- β-Si3N4(0001) slab terminated by 6.0 NH2 and 6.0 NH per square nanometer of surface, surface N atom (bonded to 2 H, and to C of the adsorbate; 1.8 Å above the adsorbate-free surface's top heavy atom) beside reacted HCHO (turned into CH4NO (with NH2 from the slab, on Si)), adsorbate coverage of 0.67 per nm²: HSE06 ΔSCF on r2SCAN+rVV10 geometries (remark: its lab check passed, but had no case like this; other products may be lower) N 1s core-electron binding energy (CEBE) from the adsorbate-free substrate's vacuum level on a scale anchored to one measured line 403.32 eV, N 1s CLS relative to the substrate component 2.88 eV
- α-cristobalite SiO2(101) surface with 4.9 single silanol groups per nm², N atom (in C7H20HfN3; bonded to 2 C and Hf; one of 2 alike) of the adsorbed product of the step O-Hf(NEtMe)3* + MeNH2 → O-Hf(NHMe)(NEtMe)2* + HNEtMe (earlier: Hf(NEtMe)4 binds at O-H and loses NEtMe as HNEtMe), adsorbate coverage of 0.61 per nm²: r2SCAN ΔSCF on r2SCAN+rVV10 geometries (remark: its lab check passed, but had no case like this; the product may have lower forms) N 1s core-electron binding energy (CEBE) from the adsorbate-free substrate's vacuum level on a scale anchored to one measured line 402.80 eV